First-principles data

Task: estimate the optB88-vdW result for a Sb atom occupying a Te lattice site (site 4 of 4) in HfZr3Se4Te4 (space group Cm) (12.5% Sb).
Answer: density of states within about 0.4 eV of the Fermi level 0.291 states/eV per atom

Q: What does r2SCAN+rVV10+SOC give for TaW2SnS8 (space group Imm2)?
A: The density of states within about 0.4 eV of the Fermi level is 0.203 states/eV per atom.

Q: What does DFT-LDA give for a Pd atom occupying a Cr lattice site in L12 CrPt3 (25% Pd)?
A: The density of states within about 0.4 eV of the Fermi level is 1.263 states/eV per atom, the spin polarisation near the Fermi level is 40.17 %, the net spin moment of the cell is 6.23 μB and the largest spin moment on one atom is 2.360 μB.

Task: estimate the HSE06 hybrid DFT result for a neutral P vacancy (site 4 of 4) in ordered Hf0.25Zr0.75P (space group P3m1) (32-atom cell).
Answer: density of states within about 0.4 eV of the Fermi level 0.320 states/eV per atom

Q: What does DFT-LDA give for a neutral Ge vacancy (next to 1 Ge and 3 Sn) in ordered Sn0.5Ge0.5 (space group Cm) (36-atom cell)?
A: The density of states within about 0.4 eV of the Fermi level is 0.248 states/eV per atom.

Task: estimate the DFT-LDA result for an Ag atom occupying a Ni lattice site (site 2 of 2) in Co3Ni4 (space group I4/mmm) (25% Ag).
Answer: density of states within about 0.4 eV of the Fermi level 1.254 states/eV per atom, spin polarisation near the Fermi level -59.95 %, net spin moment of the cell 6.49 μB and largest spin moment on one atom 1.646 μB

Task: estimate the MVS result for a neutral Nb vacancy (14-fold site) in Nb3Ni2 (space group I4/mmm) (25-atom cell).
Answer: density of states within about 0.4 eV of the Fermi level 0.906 states/eV per atom

Task: estimate the r2SCAN meta-GGA result for Nb6FeRh (space group Pm-3).
Answer: density of states within about 0.4 eV of the Fermi level 0.753 states/eV per atom

Task: estimate the DFT-LDA result for Sc2PN (space group P4/mmm).
Answer: density of states within about 0.4 eV of the Fermi level 0.097 states/eV per atom and energy of mixing from ScN and ScP in the Fm-3m structure 410.4 meV/atom

Task: estimate the HISS result for Sr6Ga9Al13Zn2 (space group C2) (middle pair).
Answer: density of states within about 0.4 eV of the Fermi level 0.188 states/eV per atom

Task: estimate the r2SCAN meta-GGA result for a neutral Au vacancy (4-fold site) in Ba2Au3Ga4Ge (space group P-4m2) (30-atom cell).
Answer: density of states within about 0.4 eV of the Fermi level 0.441 states/eV per atom

Q: What does r2SCAN meta-GGA give for a neutral Mn-on-Ga antisite defect in Hf2Mn3Ga (space group R-3m) (24-atom cell) (remark: doubtful)?
A: The density of states within about 0.4 eV of the Fermi level is 0.954 states/eV per atom, the spin polarisation near the Fermi level is -13.69 %, the net spin moment of the cell is 20.22 μB and the largest spin moment on one atom is 2.664 μB.

Task: estimate the r2SCAN meta-GGA result for La3Pt2NiZn3 (space group P-62m).
Answer: density of states within about 0.4 eV of the Fermi level 0.632 states/eV per atom

Task: estimate the BEEF-vdW result for a C atom occupying a N lattice site (6-fold site) in Ca3Ta3WN8 (space group R-3m) (1 in 16).
Answer: density of states within about 0.4 eV of the Fermi level 0.362 states/eV per atom

Task: estimate the r2SCAN+rVV10 result for a neutral Sn-on-In antisite defect in Au4Ag5InSn2 (space group P3m1) (48-atom cell).
Answer: density of states within about 0.4 eV of the Fermi level 0.289 states/eV per atom

Task: estimate the HSE06 hybrid DFT result for Sr2PtAuAl12 (space group I4/mmm).
Answer: density of states within about 0.4 eV of the Fermi level 0.213 states/eV per atom, highest zone-centre vibration of the computed cell 393.7 cm⁻¹ and energy of mixing from SrPtAl6 and SrAuAl6 in the P4/mmm structure -7.705 meV/atom

Q: What does rev-vdW-DF2 give for a neutral Ga vacancy in Ba4Ag2Ga (space group R-3m) (28-atom cell)?
A: The density of states within about 0.4 eV of the Fermi level is 0.860 states/eV per atom.

Task: estimate the AM05 result for Hf5Co2Au (space group I4/mcm).
Answer: density of states within about 0.4 eV of the Fermi level 1.011 states/eV per atom

Q: What does HSE06 hybrid DFT give for a neutral Cu-on-Ir antisite defect in Ir4Cu3O12 (space group Im-3) (38-atom cell) (remark: doubtful: the run may have ended in a false, metastable or unconverged electronic or spin state)?
A: The density of states within about 0.4 eV of the Fermi level is 0.393 states/eV per atom.

Q: What does HSE06 hybrid DFT give for a Ge atom occupying a Ga lattice site in Ir2ZnGa (space group Fm-3m) (1 in 8)?
A: The density of states within about 0.4 eV of the Fermi level is 0.196 states/eV per atom.

Q: What does HSE06 hybrid DFT give for Co substituting for Ni (site 3 of 3) in CrNi7 (space group P-6m2) (1 in 21) (remark: doubtful: the cell isn't fully relaxed)?
A: The density of states within about 0.4 eV of the Fermi level is 0.322 states/eV per atom, the spin polarisation near the Fermi level is -1.64 %, the net spin moment of the cell is 30.83 μB and the largest spin moment on one atom is 3.530 μB.

Task: estimate the r2SCAN+SOC result for a Zn atom occupying a Ni lattice site (12-fold site) in Ni7As2Te (space group I4/mmm) (2.86% Zn).
Answer: density of states within about 0.4 eV of the Fermi level 0.698 states/eV per atom

Q: What does r2SCAN+rVV10 give for Zr2Pt2Te2SSe5 (space group Pm)?
A: The density of states within about 0.4 eV of the Fermi level is 0.146 states/eV per atom and the energy of mixing from Zr2Pt2S3Se5 and Zr2Pt2Te3Se5 in the Pm structure is 30.39 meV/atom.

Q: What does BEEF-vdW give for SrCa5Ag6 (space group P2/m)?
A: The density of states within about 0.4 eV of the Fermi level is 0.693 states/eV per atom.